Calculated properties

r2SCAN with semicore states gives an In atom (bonded to 5 O at 2.06 to 2.22 Å) in amorphous multicomponent oxide with In, Ga and Zn cations in a mole ratio of 3:1:2 (quenched structure 3, no defects) (remark: such values missed their lab check, which had only other elements; a learned potential made the glass) a quadrupole coupling C_Q of ¹¹⁵In of 221 MHz.
ωB97M-V/C-PCM//B3LYP-D4 with no outer waters and a literature proton hydration energy predicts that the aqueous half-reaction [VOCl(OH)(H2O)3]⁺ + e⁻ ⇌ [VOCl(OH)(H2O)2] + H2O (remark: the same calculation in ωB97M-V/SMD missed its lab check) has a standard reduction potential vs SHE of 1.78 V.
DFT (PBEsol) predicts that Ba-substituted polar orthorhombic Hf0.5Zr0.5O2 with Ba on 3.12% of cation sites and 1.56% of the O sites vacant to compensate it ((001) film, -3% epitaxial strain, one Zr16Hf15BaO63 SQS supercell) (remark: not checked against measurements) has a mean static permittivity (at fixed strain) of 22.6, a static permittivity normal to the film (at fixed strain) of 25.3, a mean optical permittivity of 5.34, a static permittivity along the long axis a (at fixed strain) of 19.6, a static permittivity along b (at fixed strain) of 22.8 and a static permittivity along the polar axis c (at fixed strain) of 25.3.
r2SCAN ΔSCF on r2SCAN+rVV10 geometries predicts that a surface N atom (bonded to 2 H and N; accepting an H bond from N, donating an H bond to F; 1.1 Å above the adsorbate-free surface's top heavy atom) beside reacted F2 (split into HF (with H from the slab, with no bond to the surface) and F (on Al)) on (0001) face of AlN with three quarters of its outermost aluminum atoms bound to NH2 and the remainder to NH3 (at a coverage of 1.00/nm²) (remark: its lab check passed, but had no case like this; the slab has an unscreened polarization field; other products may be lower) has a final-state (screening) part of the N 1s shift (relative to the substrate's own line) of 1.47 eV.
rev-vdW-DF2 on r2SCAN+rVV10 geometries predicts that a single Y adatom on free-standing monolayer h-BN with an H-terminated six-atom ring vacancy (6 rim atoms, one H each) (remark: the same calculation in r2SCAN+rVV10 missed its lab check) has a binding energy (at its deepest site, against the free atom, positive if bound) of 1.01 eV, an energy relative to the free atom (at the transition state for passing through) of -0.25 eV, an energy relative to an adatom on the pristine sheet (at its deepest site) of -0.44 eV and an energy relative to an adatom on the pristine sheet (at the transition state for passing through) of 0.32 eV.
r2SCAN+rVV10 predicts that Y- and Ta-codoped o-ZrO2 (Pca2₁), Y at 3.12% and Ta at 3.12% of the cation sublattice (stress-free cell, one SQS of composition Zr30YTaO64, uniform +P to -P reversal, polar ↔ spacer layers) (remark: not checked against measurements; the band's highest image may be no saddle; another path to the same state is lower) has a switching barrier of 102.3 meV per formula unit.
r2SCAN+rVV10 gives bis(ethylcyclopentadienyl)ruthenium adsorbed on bare TiN(100) surface (1.16 nm² of surface per supercell) (remark: its electronic state is in doubt) a shortest distance from the molecule's C to the surface's Ti of 2.78 Å and a net Bader charge of the adsorbed molecule of -0.08 e.
LAK on r2SCAN geometries gives an In atom (neighbours O at 2.14, 2.17, 2.30 and 2.33 Å; nearest metal Zn at 2.86 Å; 2.98 Å from the defect) with the most spin in its sphere at an O vacancy (charge +1; the missing O was bonded to 3 In; nearest metals In at 2.3 Å, In at 2.4 Å, In at 2.8 Å, In at 3.0 Å and In at 3.2 Å) in amorphous In-Zn oxide (In:Zn = 5:1) (remark: not checked against measurements; a learned potential made the glass; it may ionize in a larger cell; the isotropic part lacks core polarization; this form is never the stable one in HSE06) an isotropic ¹¹⁵In hyperfine coupling of 4254 MHz, a principal ¹¹⁵In hyperfine value (smallest in size) of 4183 MHz, a principal ¹¹⁵In hyperfine value (middle in size) of 4187 MHz and a principal ¹¹⁵In hyperfine value (largest in size) of 4394 MHz.
DD-r2SCAN predicts that the point defect Pd_Hf in monoclinic hafnium dioxide (overall spin moment 0 μB when the defect charge is 0, 1 μB when it is -1) has a transition level above valence band (0/-1) of 2.62 eV and a transition level below conduction band (0/-1) of 3.96 eV.
ωB97M-V/SMD//B3LYP-D4 predicts that aqueous Si-O hydrolysis of low-k OSG (cluster model Si(CH3)2F-OSiH3) (microsolvated by 3 additional waters, in pure water, associative channel) (remark: this method missed its lab check; in ωB97M-V/SMD it lies below a neighboring minimum, so is no barrier from that side) has a Gibbs energy of the second transition state relative to the separated reactants (Si-O breaks and H transfer, 25 °C) of 89.4 kJ/mol.
RPBE+D4 predicts that Sn at the coincidence interface between Cu(111) and bilayer graphene (solute coverage of one atom per 0.66 nm², surface unit cells matched 12:13, relative rotation 16.1°, -1.5% and -1.5% strain on graphene) (remark: the same calculation in r2SCAN missed its lab check; an idealized interface, with no sites tried inside the graphene) has a Rice-Wang change in the work of separation per solute atom (negative if embrittling) (solute on the graphene fracture surface) of 3.41 eV.
rev-vdW-DF2 predicts that the band of the antisymmetric deformation of CH3 bonded to Si (2 modes per cell) at the reacting site after the step SiH3CH3(g) → SiH2CH3* + H* (at an adatom and the nearest rest atom (bare Si and bare Si)) on clean Si(111)-2×2 with adatoms (computational cell 1.5 nm² in area) (remark: the product may have lower forms) has a harmonic wavenumber (intensity-weighted mean) of 1399 cm-1.
PBE0-D3(BJ)/SMD//B3LYP-D4 with no outer waters gives the complexation equilibrium [Pb(H2O)6]²⁺ + C3H2O4²⁻ ⇌ [Pb(C3H2O4)(H2O)3] + 3 H2O in water (ligand, in any protonation state: malonate) (remark: the same calculation in ωB97M-V/SMD missed its lab check; the method's mean absolute error on like measurements is 8.8 log units) a log10 of the binding constant at 25 °C of 13.3.
ωB97M-V/SMD//B3LYP-D4 with no outer waters gives aqueous [Sb(NO3)(OH)2(H2O)2] (distorted square pyramidal, singlet, ligand bound by 1 O; ligand, in any protonation state: nitrate) a HOMO energy of -10.183 eV, a LUMO energy (may be a diffuse state) of 0.616 eV, a continuum solvation energy of -153.2 kJ/mol and a dipole moment of 16.30 D.
HSE06 on r2SCAN geometries gives GaN (P63mc) (wurtzite structure, in shear on (10-10) along [0001], other stresses relaxed) (remark: the same calculation in r2SCAN missed its lab check; in r2SCAN an instability sets in before the peak) an ideal shear strength (estimated at r2SCAN's peak strain) of 29.6 GPa.
harmonic transition-state theory on rev-vdW-DF2 predicts that splitting of chemisorbed CHCCHC into adsorbed CHCCC and a hydrogen adatom on Al-terminated θ-CuAl2(001) (remark: this method missed its lab check on barriers) has a log10 of the backward rate constant in s⁻¹ (300 °C, per site at unit coverages) of 4.9.
r2SCAN on r2SCAN+rVV10 geometries gives the reaction Mg-O + H2O → Mg-OH + H-O of one molecule with one Mg-O bond in amorphous phase of MgAl2O4 (one representative site: d(Mg–O) = 2.2 Å, attacked Mg neighbors 5 O, leaving O neighbors 2 Al + 2 Mg, ∠Mg–O–X = 90°, 95°, 106° from this bond) (remark: not checked against measurements; a learned potential made the glass; other bonds change too; the search is unsure in glasses with a metal) an energy of the molecule beside the bond before it reacts (relative to the free gas and the empty glass) of 1.08 eV.
ωB97X-D3(BJ) predicts that gaseous Pt(CH2CHCH2)(HCOO) has a dipole moment of 2.29 D.
LAK on r2SCAN geometries gives an O atom (bonded to 2 In and 1 Ga; 2.93 Å from the defect) at interstitial H (charge +1; as a hydroxyl; nearest metals Zn at 2.5 Å, Zn at 2.5 Å, In at 2.8 Å, In at 2.8 Å and Ga at 2.9 Å) in low-density amorphous InGaZnO4 (5.24 g/cm³) (remark: such values missed their lab check; a learned potential made the glass; includes a lasting rearrangement of the glass; the sign means little, as η is near 1) a quadrupole coupling C_Q of ¹⁷O of 4.08 MHz.
ωB97M-V/C-PCM//B3LYP-D4 gives neutral aqueous hydrolysis of GeCl3–OGeH3 (a cluster mimicking GeO2) at the Ge–O bond (microsolvated by 3 additional waters, in pure water, associative channel) (remark: this method missed its lab check; the change with temperature is unreliable; the vibrations don't confirm a saddle) a log10 of the Eyring rate per bond in s⁻¹ (80 °C, in pure water) of 5.7 and a log10 of the Eyring rate per bond in s⁻¹ (160 °C, in pure water) of 5.4.
HISS + transition-state theory with a kT/h prefactor gives near-interface Si dangling bond (back bonds: 2 Si, 1 O) in Al2O3 on Si(001) (0.6 Å into the Si from interface 1, the upper (001) face of Si against Al2O3, total charge 0, reaction: Si-H + HF → Si-F + H2) (remark: one path at one site in one model; not checked against measurements) a log10 of the zero-point-corrected forward rate per second (at 125 °C) of -9.3, a log10 of the zero-point-corrected forward rate per second (at 400 °C) of 0.0, a log10 of the zero-point-corrected reverse rate per second (at 125 °C) of -6.8 and a log10 of the zero-point-corrected reverse rate per second (at 400 °C) of 1.5.
r2SCAN ΔSCF on r2SCAN+rVV10 geometries predicts that a C atom (in C2H5; bonded to 3 H and C, and to W of the surface) of reacted ZnEt2 (split into C2H5Zn (on W) and C2H5 (on W)) on pristine tungsten (110) substrate (at a coverage of 0.88/nm²) (remark: its lab check passed, but had no case like this; other products may be lower) has a core-level C 1s binding energy (from the Fermi level, calibrated to one measured line) of 284.96 eV.
r2SCAN + transition-state theory with r2SCAN vibrations gives Al-Ta divacancy in Al3Ta (I4/mmm) (D022 structure) (remark: this method missed its lab check on diffusion in compounds; a lower path may exist) a log10 of the defect's own diffusion coefficient in cm²/s at 300 °C (along c) of -32.8.
scalar-relativistic r2SCAN predicts that a free pair of neutral copper and gallium atoms (lowest state found, impact parameter b = 0, vs. Ecm) (remark: not checked against measurements) has a distance of closest approach (at 1000 eV) of 0.554 Å and a distance of closest approach (at 3000 eV) of 0.3892 Å.